B2GP-PLYP-D3(BJ)//ωB97X-D3(BJ) predicts that the gas-phase dissociative ionization e⁻ + Mo(SiMe3)F5 → Mo(SiMe3)F4 + F⁺ + 2 e⁻ (remark: not checked against measurements; the neutral has a lower form) has a thermochemical threshold energy at 0 K of 20.98 eV.

B2GP-PLYP-D3(BJ)//ωB97X-D3(BJ) gives the gas-phase ion-pair formation e⁻ + nPr → C2H4⁺ + CH3⁻ + e⁻ (parent molecule: propyl radical) (remark: not checked against measurements) a thermochemical threshold energy at 0 K of 11.30 eV.

CCSD(T)//ωB97X-D3(BJ) predicts that the gas-phase dissociative electron attachment e⁻ + AsHEt → AsH + C2H5⁻ (remark: not checked against measurements) has a thermochemical threshold energy at 0 K of 2.56 eV.

ωB97M-V//ωB97X-D3(BJ) predicts that the gas-phase electron-impact dissociative ionization CoH + e⁻ → H⁺ + Co + 2e⁻ (remark: not checked against measurements; the double hybrid and the other functionals disagree) has a thermochemical threshold energy at 0 K of 16.28 eV.

r²SCAN-D4//ωB97X-D3(BJ) predicts that the gas-phase ion-pair formation e⁻ + InH3(NMe3) → InH3⁻ + NMe3⁺ + e⁻ (remark: not checked against measurements) has a thermochemical threshold energy at 0 K of 7.73 eV.

ωB97M-V//ωB97X-D3(BJ) predicts that the gas-phase ion-pair formation e⁻ + ZnEt(nBu) → ZnEt⁻ + nBu⁺ (rearranged) + e⁻ (remark: not checked against measurements) has a thermochemical threshold energy at 0 K of 9.05 eV.

r²SCAN-D4//ωB97X-D3(BJ) gives the B(OH) + O⁻ channel of DEA to gaseous BO(OH) (remark: not checked against measurements) a thermochemical threshold energy at 0 K of 6.37 eV.

ωB97M-V//ωB97X-D3(BJ) gives the gas-phase dissociative ionization e⁻ + Ni(CO)2(CNMe) → Ni(CO)2⁺ + CNMe + 2 e⁻ (CNMe: methyl isocyanide) (remark: not checked against measurements; far from the other functionals; the double hybrid and the other functionals disagree) a thermochemical threshold energy at 0 K of 8.65 eV.

B2GP-PLYP-D3(BJ)//ωB97X-D3(BJ) gives the reaction SnH2(SiH3)(g) + e⁻ → SnH(SiH3)⁻(g) + H(g) (remark: not checked against measurements) a thermochemical threshold energy at 0 K of 0.53 eV.

PBE0-D3(BJ)//ωB97X-D3(BJ) predicts that the gas-phase ion-pair formation e⁻ + InMe2(NEtMe) → InMe(NEtMe)⁺ + CH3⁻ + e⁻ (remark: not checked against measurements) has a thermochemical threshold energy at 0 K of 8.56 eV.

ωB97M-V//ωB97X-D3(BJ) gives neutral loss of CO on electron ionization of gaseous Mo(CO)6 (products: Mo(CO)5⁺ + CO + 2 e⁻) (remark: not checked against measurements; far from the other functionals) a thermochemical threshold energy at 0 K of 9.43 eV.

PBE0-D3(BJ)//ωB97X-D3(BJ) predicts that the gas-phase dissociative electron attachment e⁻ + RuMeF3 → RuF3⁻ + CH3 (remark: not checked against measurements; a ground state's spin is unsure) has a thermochemical threshold energy at 0 K of -0.74 eV.